Pb3CdTe4 in R-3m, (11-20) surface, 11.2 Å film; r2SCAN; CBM depth below vacuum: 3.97 eV
Mg2Cd3STe4 in Cm; WC (remark: doubtful); directionally averaged hole effective mass (harmonic mean): 0.261 m_e
Al$_3$B$_4$N$_6$As in R3m; r2SCAN+SOC; near-Fermi-level density of states (DOS, window half-width ≈ 0.4 eV): 0.052 states/eV per atom
CoNi4Cu in P4/mmm; SevenNet-l3i5 (machine-learned potential); V/N: 10.8 Å^3/atom
HfAsP in P4/nmm, (100) surface, d$_{slab}$ = 14.3 Å; r2SCAN; work function φ: 4.41 eV
cesium gold germanide Cs$_3$AuGe$_4$ in Pmmn, (100) surface, d$_{slab}$ = 17.8 Å; HSE06; surface formation energy: 0.26 J m-2
A15 Cr$_3$Si, arsenic replacing chromium, 1 out of 24; MACE-MPA-0 (machine-learned potential); substitution energy: 1.78 eV
rubidium indium arsenide RbInAs in C2/m, germanium replacing indium, 1 out of 12; HSE06 (remark: doubtful: it includes the strain energy of another functional's geometry); substitution energy: 1.22 eV
intermetallic Co$_2$Pt$_3$Ni in P$\bar{3}$m1, (0001) surface, d$_{slab}$ = 6.4 Å; PBEsol; largest on-site spin moment: 2.030 μ_B
intermetallic Ca$_3$Cu$_7$Mg$_2$ in R$\bar{3}$m; PBEsol; bulk modulus K: 67 GPa
α-NiMoO4 in C2/m, N substituting for O (site 3 of 5), 3.12% N; HSE06; calculated gap between the highest occupied and lowest unoccupied levels: 1.861 eV; total spin moment per cell: 15 μ_B; largest on-site spin moment: 1.715 μ_B
intermetallic Ti$_6$WIr$_5$ in Cmmm, (010) surface, d$_{slab}$ = 6.4 Å; HSE06; near-Fermi-level density of states (DOS, window half-width ≈ 0.2 eV): 0.556 states/eV per atom